W3Re2O16 (C2) was studied in r2SCAN+U+rVV10, where its formation energy equals -1.9 eV per atom.